{"compound": "trimethylsiloxy-functionalized α-cristobalite SiO2(101) (2.4 OSiMe3 and 2.4 OH per nm²) with adsorbed PH3", "system": "molecular adsorption, coverage 0.61 nm⁻²", "method": "rev-vdW-DF2//r2SCAN+rVV10", "remark": "not checked against measurements; one of several forms of this termination", "energy of adsorption, negative when adsorption is favorable [eV]": -0.32}
{"compound": "Hf(MeCp)2Me(OMe) adsorbed on Si(100)-(2×1), with one OH and one H on each dimer, and every OH on the same side of the row", "system": "molecular adsorption, coverage 0.42 nm⁻²", "method": "rev-vdW-DF2//r2SCAN+rVV10", "remark": "not checked against measurements", "energy of adsorption, negative when adsorption is favorable [eV]": -0.85}
{"compound": "trimethyl(pyrrolidino)silane adsorbed on amorphous Al2O3 with 7.2 OH per nm²", "system": "molecular adsorption, coverage 0.90 nm⁻²", "method": "HSE06-D3//r2SCAN+rVV10", "remark": "not checked against measurements; one small patch, and a learned potential made the glass; the surface is metastable, as it has a lower form; a bond of the surface opens", "energy of adsorption, negative when adsorption is favorable [eV]": -1.22}